Computed values

InGaZnO4 (indium gallium zinc oxide) (space group P2/m, monoclinic), complex of antisite Ga on the Zn sublattice and interstitial O, ordered cation arrangement, net magnetization 1 μB (q = 0), 0 μB (q = -1) | HISS (remark: one charge is never the lowest (negative U); this method missed its lab check) | trap level E_t − E_v (−/0): 2.17 eV | trap depth E_c − E_t (−/0): 1.88 eV
4H-carborundum, complex of a substitutional Mg impurity at the Si site and a substitutional Ti impurity at the Si site, most stable geometry for each charge state | HSE06 (remark: not checked against measurements) | trap level E_t − E_v (2−/−): 1.14 eV | ∂(ε(-1/-2) − E_VBM)/∂P: 2 meV/GPa | pressure coefficient of the depth of the (-1/-2) charge transition level below the conduction band edge: 0 meV/GPa
α-Al2O3 (space group R-3c), La on Al's site next to Y on Al's site, in its lowest form at each charge | r2SCAN (remark: not checked against measurements) | trap level E_t − E_v (0/+): 0.46 eV | ∂(ε(+1/0) − E_VBM)/∂P: 4 meV/GPa | pressure coefficient of the depth of the (+1/0) charge transition level below the conduction band edge: 45 meV/GPa
Ge4SeS3 (space group P-1), Br on Se's site, an ordered alloy | DD-RSH-CAM (remark: a less sure level; may be too deep; this method missed its lab check) | trap level E_t − E_v (0/+): 1.42 eV | trap depth E_c − E_t (0/+): 0.15 eV
ordered Mg0.75Cd0.25Te (space group P-43m, cubic), substitutional Pb impurity at the Cd site, ordered alloy | DD-RSH-CAM (remark: spin-orbit coupling matters here, and is left out) | trap level E_t − E_v (+/2+): 0.57 eV | trap depth E_c − E_t (+/2+): 2.78 eV | trap level E_t − E_v (0/+): 1.11 eV | trap depth E_c − E_t (0/+): 2.25 eV
sinoite (disilicon dinitride oxide), substitutional Bi impurity at the Si site, total magnetic moment 1 μB for q = -2 and 0 μB for q = -3, metastable configuration at q = -2 | HSE06 (remark: it has rearranged away from the named sites; one charge is never the lowest (negative U); the same atoms are lower as another defect) | trap level E_t − E_v (3−/2−): 5.23 eV | trap depth E_c − E_t (3−/2−): 1.37 eV
wurtzite beryllium monoxide (space group P63mc, hexagonal), interstitial Cr atom | HSE06 (remark: a lower state may be missing; less sure for a partly filled d or f shell; the host's gap may be too narrow; this method missed its lab check) | trap level E_t − E_v (2+/3+): 3.77 eV | trap depth E_c − E_t (2+/3+): 5.80 eV | trap level E_t − E_v (+/2+): 5.15 eV | trap depth E_c − E_t (+/2+): 4.42 eV | trap level E_t − E_v (4−/3−): 9.23 eV | trap depth E_c − E_t (4−/3−): 0.34 eV
C-type scandium sesquioxide, interstitial Pd atom | DD-RSH-CAM (remark: a lower state may be missing; less sure for a partly filled d or f shell; the host's gap may be too wide; this method missed its lab check) | trap level E_t − E_v (+/2+): 3.11 eV | trap depth E_c − E_t (+/2+): 4.17 eV | trap level E_t − E_v (0/+): 4.02 eV | trap depth E_c − E_t (0/+): 3.26 eV
ordered Ga0.875Al0.125As (space group F-43m, cubic), substitutional Ti impurity at the Al site, ordered alloy | r²SCAN with HSE06 band edges (remark: spin-orbit coupling matters here, and is left out; less sure for a partly filled d or f shell; this method missed its lab check) | trap level E_t − E_v (0/+): 0.62 eV | trap depth E_c − E_t (0/+): 0.86 eV | trap level E_t − E_v (−/0): 1.25 eV | trap depth E_c − E_t (−/0): 0.23 eV
Rh interstitial in a-GeO2, energetically preferred site of each cell, arithmetic mean over cells | DD-PBE0 on r²SCAN geometries (remark: not checked against measurements; a learned potential made the glass) | trap level E_t − E_v (2+/3+): 1.97 eV | trap level E_t − E_v (−/0): 6.36 eV
3C-gallium monophosphide, substitutional Co impurity at the Ga site, overall spin moment 2 μB when the defect charge is 0, 3 μB when it is -1 | DD-r²SCAN (remark: depends on the cell's size) | trap level E_t − E_v (−/0): 0.25 eV | trap depth E_c − E_t (−/0): 2.10 eV [observed: GaP (F-43m): defect level below the conduction band 0.33 eV (for Co, acceptor, one of two levels); GaP (zincblende, F-43m): defect level above the valence band 0.41 eV (for Co, acceptor)]
tetragonal strontium titanium trioxide (space group I4/mcm, tetragonal), substitutional Ru impurity at the Ti site, overall spin moment 3 μB when the defect charge is +1, 2 μB when it is 0 | HISS (remark: depends on the cell's size; may include a distortion of the host itself; this method missed its lab check) | trap level E_t − E_v (0/+): 2.13 eV | trap depth E_c − E_t (0/+): 1.93 eV
zinc-blende indium monophosphide, substitutional Os impurity at the In site, overall spin moment 0 μB when the defect charge is +1, 1 μB when it is 0 | DD-r²SCAN | trap level E_t − E_v (0/+): 1.03 eV | trap depth E_c − E_t (0/+): 0.45 eV
Si_Sn in a puckered SnSe single layer without substrate | HSE06 (remark: one charge is never the lowest in HSE06 (negative U); an unsure charge correction; such values missed their lab check) | trap level E_t − E_v (+/2+): 0.54 eV | trap depth E_c − E_t (+/2+): 1.06 eV | ε(+2/+1) − E_vac: -4.23 eV
wurtzite GaN (space group P63mc), In on Ga's site next to a vacancy of Ga, net spin 2 μB at charge -1 and 1 μB at charge -2, in a metastable form at charge -2 | r2SCAN (remark: this method missed its lab check) | trap level E_t − E_v (2−/−): 1.40 eV | trap depth E_c − E_t (2−/−): 0.97 eV
monoclinic hafnium(IV) oxide, complex of a substitutional C impurity at the O site and a substitutional Sn impurity at the Hf site, oxygen site having 4 hafnium neighbours, mean distance 2.20 Å, excess of spin-up over spin-down worth 1 μB at charge -1 and 0 μB at charge -2 | DD-r²SCAN (remark: one charge is never the lowest (negative U)) | trap level E_t − E_v (2−/−): 3.56 eV | trap depth E_c − E_t (2−/−): 3.02 eV